{"compound": "a single Mo adatom on Cu(111) with Mo in a quarter of its top layer", "method": "PBEsol", "remark": "functionals disagree on its spin; the added element's arrangement is assumed", "nearest Cu neighbor distance in the transition-state geometry of the most favorable hop [Å]": 2.28, "adatom z coordinate at the saddle point of the easiest hop, with the clean surface's topmost atom at z = 0 [Å]": 1.42, "Bader charge at the transition state of the lowest-barrier hop [e]": 0.22, "abs(μ_spin) on the adatom (Hirshfeld, easiest-hop saddle) [Bohr magnetons]": 0.09}
{"compound": "Co on Rh(111)-supported pseudomorphic bilayer Cu (one adatom)", "method": "PBEsol", "remark": "the added element's arrangement is assumed", "nearest Cu neighbor distance in the transition-state geometry of the most favorable hop [Å]": 2.28, "adatom z coordinate at the saddle point of the easiest hop, with the clean surface's topmost atom at z = 0 [Å]": 1.61, "Bader charge at the transition state of the lowest-barrier hop [e]": 0.11, "abs(μ_spin) on the adatom (Hirshfeld, easiest-hop saddle) [Bohr magnetons]": 2.04}